Ba2RuTaO6 (barium ruthenium tantalum oxide) (Fm-3m) by PBEsol (remark: without LO-TO splitting) → highest zone-center phonon frequency 788 cm-1